DFT results

When Na2BaNiAl20TiO35 (P-1) is calculated with r2SCAN meta-GGA, the calculated band gap is 2.00 eV.
We ran r2SCAN+rVV10 on PbBi2O4 (I4/mmm) and found that its calculated band gap is 0.31 eV.
When AgBi16Zr15O56 (P1) is calculated with r2SCAN meta-GGA, the calculated band gap is 0.58 eV.
We ran DD-r2SCANH with spin-orbit coupling on Cu2Li4SbAsS8 (P1, no. 1) and found that its calculated band gap is 2.55 eV.
When SnNa2Cs2Si11As10P2 (Pm, no. 6) is calculated with HSE06 hybrid DFT, the calculated band gap is 1.98 eV.
We ran r2SCAN meta-GGA on the Ti-Mo compound Ti5Mo3 (Pmm2, no. 25) and found that its calculated band gap is 0.00 eV. Experimentally, Ti0.625Mo0.375 (alloy, bcc, Im-3m) has a band gap of 0 eV (a metal, no gap).
We ran HSE06 hybrid DFT on sodium aluminum zirconium oxide (NaAlZrO4) (Pnma, no. 62) and found that its calculated band gap is 5.86 eV.
When Ti7CaBa31SiN32 (P1, no. 1) is calculated with r2SCANh, the calculated band gap is 1.83 eV.